Calculated properties

When the (11-20) Ca3PdCu surface (R3) is calculated with r2SCAN meta-GGA, the surface energy γ is 0.7 J/m².

We ran r2SCAN meta-GGA on Mg15TaSi16O48 (Cm) and found that its volume per atom is 8 Å³/atom.

When the (10-1) Sc6SbS5 surface (C2/m) is calculated with r2SCAN meta-GGA, the surface energy γ is 0.5 J/m².

When a neutral palladium vacancy in PdSnSe3 (C2/m) is calculated with r²SCAN+rVV10, the total magnetic moment change ΔM upon vacancy formation is 0.00 Bohr magnetons.

When AgMg2GaS4 (Pmn2_1) is calculated with r²SCAN+rVV10, the volume per atom is 22 Å³/atom.

When BaO3 (Aea2) is calculated with HSE06 hybrid DFT, the computed Eg (direct) is 4.49 eV and the computed band gap with SOC is 4.49 eV.

We ran r²SCAN+rVV10 on KCrZrS4 (P2/m) and found that its equilibrium crystal shape (ECS) elongation is 1.14, its ECS flatness is 1.661, its area fraction of the dominant facet family in the Wulff shape is 37 %, its mean surface energy of the equilibrium morphology is 0.52 J/m² and its energy of formation of a 5 nm nanocrystal is -1.427 eV/atom.

We ran r2SCAN meta-GGA on the (100) Sc6Co2Al surface (Immm) and found that its surface energy γ is 1.4 J/m².

We ran r2SCAN meta-GGA on Ta3Al2C (P4_132) and found that its equilibrium crystal shape (ECS) elongation is 1, its ECS flatness is 1, its mean surface energy of the equilibrium morphology is 2.59 J/m², its energy of formation of a 5 nm nanocrystal is -0.239 eV/atom and its Wulff crystal sphericity is 0.98.

We ran DFT (PBEsol) on SrRh2B2 (Fddd) and found that its shear modulus is 62 GPa and its tensile modulus is 165 GPa.

We ran r²SCAN+rVV10 on YAg3P2S8 (C2/c) and found that its magnetization M is 0.0 Bohr magnetons per atom.

We ran DFT (PBEsol) on CaRu2B2 (I4/mmm) and found that its ρ is 5.78 g/cc, its energy relative to competing phases is 29 meV per atom and its density of states at the Fermi energy is 0.45 per eV per atom.

We ran r2SCAN meta-GGA on the (001) surface of Lu2CoAl4Si2 (I4/mmm) (remark: on (001), next to Lu and Si) and found that its dissociation barrier of adsorbed H2 (r2SCAN) is 0.83 eV, its DFT-r2SCAN reaction barrier for H2 dissociation starting from the free molecule and clean surface is 0.645 eV and its r2SCAN transition-state energy for H2 dissociation is 0.64 eV.

We ran r2SCAN meta-GGA on the (221) Sc2CdGe2 surface (P4/mbm) and found that its surface energy γ is 1.2 J/m².

We ran the study of adsorption in HSE06 (starting from r²SCAN's structures) on the (001) MgSnAsP surface (I2_12_12_1) and found that its CO adsorption energy (HSE06) is -0.31 eV.

When Ba2CeMnO5 (Cmc2_1) is calculated with r²SCAN+U (on a learned potential's structures, which DFT didn't relax again where its forces were small, with any size correction from that potential's own relaxations) (remark: here with no correction for the supercell's size), the migration energy for vacancy-mediated O diffusion along the most favorable pathway is 1.12 eV.